| Formula | Symmetry | Case | Method | Result |
|---|---|---|---|---|
| WTaSe4 | P-3m1, #164 | +1% (0001) biaxial strain | rev-vdW-DF2 | volume 21.7 Å³ per atom |
| GdOBr | P4/nmm, #129 | -2% (001) biaxial strain | LDA | net moment 2.33 μB per atom |
| Al2Ga3SbAs4 | R3m, #160 | - | MACE-MPA-0 (machine-learned potential) | energy of formation -0.35 eV per atom |
| ZnMgSi2O6 | C2/c, #15 | - | PBEsol | mean electron mass 0.48 electron masses |